Formula & Space group & Case & Functional & Remark & Room-temperature resistivity [μΩ cm] \\
\hline
ZnPt & P-6m2 & constrained to the LiPt lattice & DFT-PBEsol & doubtful & 5 \\